| formula | symmetry | system | theory | remark | result |
|---|---|---|---|---|---|
| Ba2Se2Te | I4/mmm, no. 139 | Te vacancy, in the growth regime where the defect forms most readily | r²SCAN+rVV10 with HSE06 band edges | - | E_form at the VBM (q = +2) 0.96 eV; E_form at the VBM (q = +1) 1.31 eV; E_form at the VBM (q = 0) 0.84 eV |
| S4SiTl4 | Cc, no. 9 | S-site O, 4a site, fractional coordinates 0.47, 0.06, 0.62, growth limit where the defect forms most readily | r²SCAN+rVV10 with HSE06 band edges | further charges may be stable | E_form at the VBM (q = 0) 1.05 eV; E_form at the VBM (q = -2) 5.77 eV |